DFT results

r²SCAN+rVV10 run on LiGaS2 in I-42d, (211) surface finished: surface energy = 0.81 J/m²
r²SCAN run on SnHfO4 in Pmmm finished: calculated band gap = 2.00 eV
RPBE run on tetragonal ZnNi, (101) surface finished: adsorption energy of CH3 by RPBE = 1.13 eV
r²SCAN+rVV10 run on K5PS in P63/mmc, (10-10) surface finished: surface energy = 0.24 J/m²
r²SCAN run on Ag2RbSe2 in P-3m1 finished: density = 5.57 g/cm³, energy above competing phases = 81 meV/atom, states at Fermi level = 0.74 per eV per atom
r²SCAN run on Sr3B2N4 in P212121 finished: magnetic moment = 0.00 μB per atom
HSE run on NaLiBaGeO4 in I-4 finished: volume = 13.8 Å³ per atom
PBE0 run on Ta2Sr2K2Cs3O8F3 in C2/m finished: magnetic moment = 0.00 μB per atom
HSE run on In2WO4 in P212121 finished: calculated least direct gap = 2.76 eV
r²SCAN run on LiAsTeO6 in P42nm finished: magnetic moment = 0.00 μB per atom
GGA-PBEsol run on Lu48Er15Si in P-6m2 finished: shear modulus = 33 GPa, Young's modulus = 81 GPa
r²SCAN run on MnCoKTe2 in Cc finished: bulk modulus = 27 GPa